Computed values

At the ωB97M-V//PBE0-D3(BJ) level, gaseous Ag(EtCp) shows a ground-state multiplicity of 1.

According to ωB97M-V//ωB97X-D3(BJ), gaseous Co(SiH3)(CO)2⁻ (anion of: dicarbonyl(silyl)cobalt) has a ground-state spin multiplicity (2S + 1) of 2.